Simulation summary

r²SCAN molecular dynamics run on Sb2Te3, recoiling Te atom, tetradymite structure, bonded to 6 Sb, 140-atom cell at 0 K, at r2SCAN+rVV10's lattice, kicked along [0.09 0.91 -1 -0.23], 41° from pointing at a bonded neighbour, on a line that passes 0.9 Å from the Te atom 4.3 Å ahead finished: maximum kinetic energy of any atom other than the PKA at a recoil energy of 6.91 eV = 1.0 eV, maximum kinetic energy of any atom other than the PKA at a recoil energy of 9.95 eV = 1.6 eV, maximum kinetic energy of any atom other than the PKA at a recoil energy of 11.9 eV = 1.9 eV, maximum kinetic energy of any atom other than the PKA at a recoil energy of 14.3 eV = 2.2 eV, maximum kinetic energy of any atom other than the PKA at a recoil energy of 15.7 eV = 2.8 eV, maximum kinetic energy of any atom other than the PKA at a recoil energy of 17.2 eV = 3.6 eV
r²SCAN run on elemental rhodium (Rh) (Fm3̄m), (111) cleavage with Au replacing Rh atoms at the fracture plane, Au at the cleaved surface after relaxation, Au areal density 4.0 nm⁻², i.e. 1 per 4 in-plane primitive cells, uncharged cell, interlayer spacing 2.19 Å at the cut (remark: r2SCAN probably overstates the clean faces' magnetism) finished: QTAIM atomic charge q(Au) = -0.26 e, minimum Au-Rh distance = 2.702 Å, signed perpendicular distance Δz of Au above the outermost atom of the host = 0.28 Å
r²SCAN on r²SCAN+rVV10 geometries run on 2H-WSe₂ (P63/mmc) containing 2.0×10²¹ cm⁻³ substitutional Cl_Se defects (6.25% of Se sites), layered bulk, neutral dopants in a periodic supercell, undoped r2SCAN+rVV10 lattice parameters, without SOC (remark: the same calculation in HSE06 missed its lab check) finished: calculated shift in band-gap energy when the undoped host is given as many electrons, balanced by a uniform positive background charge = -0.010 eV
r²SCAN run on amorphous In-Ga-Zn-O (In:Ga:Zn = 10:1:1), O atom (bonded to 2 In and 1 Ga; 3.57 Å from the defect) at interstitial H (charge +1; as a hydroxyl; nearest metals In at 2.8 Å, Zn at 2.8 Å, In at 2.9 Å, Ga at 3.4 Å and In at 3.7 Å) (remark: not checked against measurements; a learned potential made the glass; includes a lasting rearrangement of the glass; without the cell's charged background, about 0.2 eV higher per unit of positive charge; with the core hole its sign may differ) finished: initial-state O 1s core-level binding energy shift relative to the O average in the defect-free film = 0.29 eV, initial-state oxygen 1s core-electron binding energy minus that of the same atom without the defect = -0.10 eV
DFT-LDA run on o-Hf₀.₅Zr₀.₅O₂ (Pca2₁, polar), ε = -2% (biaxial), (101) film, Hf₁₆Zr₁₆O₆₄ SQS supercell, uniform P reversal, spacer and polar layers trading places (remark: not checked against measurements) finished: polarization switching barrier = 54.9 meV per formula unit, switched charge density along c divided by two (P_s) = 60.9 μC/cm2
G0W0@ωB97X-D3(BJ)//ωB97X-D3(BJ) run on gaseous Mg(EtCp)2, name: bis(ethylcyclopentadienyl)magnesium (remark: not checked against measurements) finished: ionisation energy of occupied level 2, counted from the highest, degenerate levels grouped = 8.7 eV, ionisation energy of occupied level 3, counted from the highest, degenerate levels grouped = 8.8 eV, ionisation energy of occupied level 4, counted from the highest, degenerate levels grouped = 12.1 eV, ionisation energy of occupied level 5, counted from the highest, degenerate levels grouped = 12.4 eV, ionisation energy of occupied level 6, counted from the highest, degenerate levels grouped = 12.8 eV, ionisation energy of occupied level 7, counted from the highest, degenerate levels grouped = 12.9 eV
rev-vdW-DF2//r²SCAN+rVV10 run on diamond(100)-(2×1), with one H on each dimer atom, after adsorbing 15.8 O per nm², reaction H2O(g) → O(surface) + H2(g), periodic surface cell, 1.01 nm² in area (remark: r2SCAN+rVV10 missed its lab check on metals) finished: mean ΔE_rxn from zero up to this coverage = 0.75 eV
HSE run on elemental silicon-I, substitutional Ce (remark: not converged with the cell's size; a charge may not be stable; not checked against measurements) finished: emission linewidth at 300 K for hole capture by the 0 charge state = 0.24 eV